Computed values

amorphous mixed oxide of indium, gallium and zinc in the atomic proportions 2:1:2, O atom (bonded to 1 In and 2 Ga; to 2 In and 2 Ga without the defect; 3.63 Å from the defect) at interstitial H (charge -1; as a hydroxyl; nearest metals Zn at 2.5 Å, In at 2.7 Å, In at 2.8 Å, In at 3.0 Å and Zn at 3.1 Å); r2SCAN meta-GGA (remark: such values missed their lab check; a learned potential made the glass; metals trap two of the electrons, and in HSE06 such forms are almost never as stable as charge +1; includes a lasting rearrangement of the glass); nuclear quadrupole coupling constant C_Q of ¹⁷O: 4.72 MHz; quadrupole asymmetry parameter η: 0.61
amorphous oxide of In and Ga in the atomic ratio 1:1, O atom (bonded to 2 In and 1 Ga; 2.59 Å from the defect) at an O vacancy holding one H (charge -1; as H on metal; the missing O was bonded to 2 In and 1 Ga; nearest metals Ga at 1.5 Å, In at 1.8 Å, In at 2.3 Å, Ga at 3.0 Å and Ga at 3.3 Å); LAK on r²SCAN geometries (remark: such values missed their lab check; a learned potential made the glass; it may ionize in a larger cell; metals trap two of the electrons, and in HSE06 such forms are almost never as stable as charge +1); nuclear quadrupole coupling constant C_Q of ¹⁷O: 5.27 MHz
amorphous Ga-Zn oxide (Ga:Zn = 5:1), O atom (bonded to 2 Ga and 1 Zn; 3.28 Å from the defect) at interstitial H (charge -1; as a hydroxyl; nearest metals Ga at 2.5 Å, Zn at 2.6 Å, Ga at 2.7 Å, Zn at 2.8 Å and Ga at 3.0 Å); LAK on r²SCAN geometries (remark: such values missed their lab check; a learned potential made the glass; metals trap two of the electrons); nuclear quadrupole coupling constant C_Q of ¹⁷O: 5.33 MHz
In2O3 (amorphous), O atom (bonded to 4 In; 3.40 Å from the defect) at an O vacancy (charge +2; the missing O was bonded to 4 In; nearest metals In at 2.5 Å, In at 2.5 Å, In at 2.5 Å, In at 2.7 Å and In at 3.5 Å); HSE06 on r²SCAN geometries (remark: such values missed their lab check; a learned potential made the glass); nuclear quadrupole coupling constant C_Q of ¹⁷O: -0.79 MHz